Hg4SSeTe2 (No. 6), pressure: 1.5 GPa | GGA-PBEsol | mean atomic volume 30.0 Å³ per atom
half-Heusler titanium cobalt antimonide (No. 216), +1.2% equibiaxial strain in (111) | PET-OMat-S (machine-learned potential) | mean atomic volume 17.3 Å³ per atom